Calculated properties

Ta<sub>2</sub>Nb<sub>4</sub>W (space group P-1) by r2SCAN → nearest neighbours (Ta–W) 2.78 Å, nearest neighbours (Nb–Nb) 2.79 Å, nearest neighbours (Ta–Nb) 2.81 Å
Rh<sub>4</sub>AuGa<sub>3</sub> (space group P4/mmm) by r2SCAN → nearest neighbours (Rh–Ga) 2.58 Å, nearest neighbours (Rh–Au) 2.71 Å
La<sub>7</sub>AsN<sub>5</sub> (space group Cmcm) by r2SCAN → nearest neighbours (La–N) 2.38 Å, nearest neighbours (La–As) 3.02 Å
AuIrF<sub>6</sub> (space group P-1) by r2SCAN+rVV10 → nearest neighbours (Ir–F) 1.90 Å, nearest neighbours (Au–F) 2.15 Å
TlScP2S6 (space group Fdd2) by r2SCAN+rVV10 → nearest neighbours (P–S) 2.02 Å, nearest neighbours (Sc–S) 2.57 Å, nearest neighbours (Tl–S) 3.16 Å
MgHgSnS<sub>4</sub> (space group Imma) by r2SCAN → nearest neighbours (Hg–S) 2.47 Å, nearest neighbours (Sn–S) 2.53 Å, nearest neighbours (Mg–S) 2.56 Å
Ca<sub>2</sub>Pd<sub>2</sub>Pt (space group C2/c) by r2SCAN → nearest neighbours (Pd–Pt) 2.67 Å, nearest neighbours (Ca–Pd) 2.90 Å
Gd<sub>2</sub>HfN<sub>3</sub> (space group P-3m1) by r2SCAN → nearest neighbours (Hf–N) 2.29 Å, nearest neighbours (Gd–N) 2.42 Å